DFT results

With PBEsol, we obtain for ScInAl2N4 (scandium indium aluminum nitride) [R3m, No. 160] a second-order elastic constant C13 of 94.23 GPa, a second-order elastic constant C33 of 487.3 GPa, a second-order elastic constant C44 of 124.4 GPa, a ν_VRH of 0.241, a longitudinal wave velocity of the polycrystalline aggregate of 8.582 km/s and a transverse wave speed cT in a polycrystalline solid of 5.014 km/s.

Calculations on ZrSn3S7Se [P3m1] with rVV10 yield a second-order elastic constant C13 of 15.05 GPa, a second-order elastic constant C33 of 35.03 GPa, a second-order elastic constant C44 of 9.57 GPa and a ν_VRH of 0.259.

With LDA, we obtain for intermetallic VPd [P4/mmm, No. 123] a second-order elastic constant C13 of 169.1 GPa, a second-order elastic constant C33 of 382.9 GPa, a second-order elastic constant C44 of 145.4 GPa, a ν_VRH of 0.295, a longitudinal wave velocity of the polycrystalline aggregate of 6.307 km/s and a transverse wave speed cT in a polycrystalline solid of 3.403 km/s.

Calculations on CsMg2Cd2P3 (cesium magnesium cadmium phosphide) [R-3m, No. 166] with PBEsol yield a second-order elastic constant C13 of 17.03 GPa, a second-order elastic constant C33 of 72.12 GPa, a second-order elastic constant C44 of 23.74 GPa, a ν_VRH of 0.238, a longitudinal wave velocity of the polycrystalline aggregate of 4.408 km/s and a transverse wave speed cT in a polycrystalline solid of 2.585 km/s.

Calculations on ScNaTe2 (scandium sodium telluride) [P-3m1, No. 164] with vdW-DF2 yield a second-order elastic constant C13 of 13.72 GPa, a second-order elastic constant C33 of 49.85 GPa, a second-order elastic constant C44 of 14.35 GPa, a ν_VRH of 0.253, a longitudinal wave velocity of the polycrystalline aggregate of 3.592 km/s and a transverse wave speed cT in a polycrystalline solid of 2.066 km/s.

With HSE06, we obtain for CaCr2As2 (calcium chromium arsenide) [P-3m1, No. 164] (remark: not the ground state) a second-order elastic constant C13 of 36.61 GPa, a second-order elastic constant C33 of 97.24 GPa, a second-order elastic constant C44 of 38.50 GPa, a largest atomic spin magnetic moment of 3.830 Bohr magnetons, a ν_VRH of 0.276 and a longitudinal wave velocity of the polycrystalline aggregate of 4.863 km/s.

With PBEsol, we obtain for Ba2ScO3F [P4/nmm] a second-order elastic constant C13 of 61.28 GPa, a second-order elastic constant C33 of 135.9 GPa, a second-order elastic constant C44 of 33.37 GPa, a ν_VRH of 0.299, a longitudinal wave velocity of the polycrystalline aggregate of 5.173 km/s and a transverse wave speed cT in a polycrystalline solid of 2.770 km/s.

With PBEsol, we obtain for intermetallic CaPd2Sn [R-3m, No. 166] a second-order elastic constant C13 of 23.32 GPa, a second-order elastic constant C33 of 32.67 GPa, a second-order elastic constant C44 of 24.89 GPa, a ν_VRH of 0.247, a longitudinal wave velocity of the polycrystalline aggregate of 3.476 km/s and a transverse wave speed cT in a polycrystalline solid of 2.015 km/s.

Calculations on Ti2FeCoAl8 [I4/mmm] with r2SCAN yield a second-order elastic constant C13 of 97.80 GPa, a second-order elastic constant C33 of 153.5 GPa, a second-order elastic constant C44 of 132.8 GPa, a largest atomic spin magnetic moment of 1.184 Bohr magnetons, a ν_VRH of 0.268 and a longitudinal wave velocity of the polycrystalline aggregate of 7.209 km/s.

Calculations on intermetallic IrCuZnSn [I-4m2, No. 119] with PBEsol yield a second-order elastic constant C13 of 137.4 GPa, a second-order elastic constant C33 of 263.2 GPa, a second-order elastic constant C44 of 70.02 GPa, a ν_VRH of 0.343, a longitudinal wave velocity of the polycrystalline aggregate of 4.506 km/s and a transverse wave speed cT in a polycrystalline solid of 2.206 km/s.

With PBEsol, we obtain for AlAsCaO [P63mc, No. 186] a second-order elastic constant C13 of 40.92 GPa, a second-order elastic constant C33 of 108.5 GPa, a second-order elastic constant C44 of 41.50 GPa, a ν_VRH of 0.250, a longitudinal wave velocity of the polycrystalline aggregate of 5.997 km/s and a transverse wave speed cT in a polycrystalline solid of 3.461 km/s.

Calculations on AsLi6Sb [P-6m2, No. 187] with PBEsol yield a second-order elastic constant C13 of 2.11 GPa, a second-order elastic constant C33 of 85.38 GPa, a second-order elastic constant C44 of 18.40 GPa, a ν_VRH of 0.176, a longitudinal wave velocity of the polycrystalline aggregate of 4.926 km/s and a transverse wave speed cT in a polycrystalline solid of 3.088 km/s.

With PBEsol+D3(BJ), we obtain for AlGaSSe [P3m1, No. 156] a second-order elastic constant C13 of 17.45 GPa, a second-order elastic constant C33 of 42.85 GPa, a second-order elastic constant C44 of 13.46 GPa and a ν_VRH of 0.260.

With HSE06, we obtain for MgZr2Ge (magnesium zirconium germanide) [P4/mmm, No. 123] a second-order elastic constant C13 of 80.11 GPa, a second-order elastic constant C33 of 127.5 GPa, a second-order elastic constant C44 of 85.10 GPa, a ν_VRH of 0.287, a longitudinal wave velocity of the polycrystalline aggregate of 5.248 km/s and a transverse wave speed cT in a polycrystalline solid of 2.867 km/s.

Calculations on Al4SnSiTe2 [I-4] with LDA yield a second-order elastic constant C13 of 39.09 GPa, a second-order elastic constant C33 of 82.55 GPa, a second-order elastic constant C44 of 36.46 GPa, a ν_VRH of 0.269, a longitudinal wave velocity of the polycrystalline aggregate of 4.871 km/s and a transverse wave speed cT in a polycrystalline solid of 2.740 km/s.

With LDA, we obtain for MgPbP2 [I-42d] a second-order elastic constant C13 of 47.65 GPa, a second-order elastic constant C33 of 77.98 GPa, a second-order elastic constant C44 of 32.97 GPa, a ν_VRH of 0.322, a longitudinal wave velocity of the polycrystalline aggregate of 4.279 km/s and a transverse wave speed cT in a polycrystalline solid of 2.195 km/s.